Computed values

1. monoclinic As2Ga6P3Sb (Pm), neutral arsenic-site vacancy (site 2 of 2), supercell of 24 atoms: PBEsol (remark: doubtful) total spin moment ms of the cell 0.439 μB, maximum atom-resolved spin moment 0.036 μB
2. Ru4Pd4Sb3As (P-43m): r²SCAN theoretical band-gap energy 0.00 eV
3. BaMg6Ga4 (P-6m2), neutral Mg vacancy (11-fold site), 33-atom cell: r²SCAN average nearest-neighbor outward relaxation at the defect site -0.047 Å, max. displacement of host atoms 0.096 Å
4. monoclinic ordered ZrSe0.25S0.75 (C2): HSE06 (remark: doubtful: it includes the strain energy of another functional's geometry) enthalpy of mixing ΔH_mix from the I41md end members ZrS and ZrSe 16.78 meV atom⁻¹
5. monoclinic Al2Rb2S3Se (Pm): PET-MAD-S 1.6 (machine-learned potential) volume per atom 32.8 Å3/atom
6. hexagonal CoNi5 (P-6m2), (11-20) facet, thickness t = 7.3 Å: HSE06 (remark: doubtful: the run may have ended in a false, metastable or unconverged electronic or spin state) work function 4.15 eV
7. tetragonal CuTi3 (P4/mmm), (110) facet, thickness t = 6.1 Å: r2SCAN+rVV10 D(E) averaged from about 0.2 eV below to about 0.2 eV above EF 1.510 states/eV per atom
8. rhombohedral C5Hf6 (R-3m), neutral native hafnium interstitial, carbon-rich, 33 atoms/cell: HSE06 (remark: doubtful: it includes the strain energy of another functional's geometry) E_f 5.22 eV
9. orthorhombic FePTa (Pnma): AM05 D(E) averaged from about 0.4 eV below to about 0.4 eV above EF 0.427 states/eV per atom
10. tetragonal AgLuTe2 (P-42_1m), (100) facet, thickness t = 3.4 Å: HSE06 mean nearest-neighbour (NN) spacing 2.742 Å, distance between the top and bottom atomic planes of the slab 2.933 Å, shortest interatomic distance d_min 2.642 Å
11. trigonal F6FeLiRa (P312), (11-20) facet, thickness t = 8.0 Å: r²SCAN magnetization M 0.56 μB/atom
12. tetragonal MnN (I4/mmm), gold atom occupying a manganese lattice site, 1 in every 16 substituted: r²SCAN D(E) averaged from about 0.4 eV below to about 0.4 eV above EF 0.316 states/eV per atom, near-EF spin polarization 9.80 %, total spin moment ms of the cell 4.793 μB, maximum atom-resolved spin moment 3.527 μB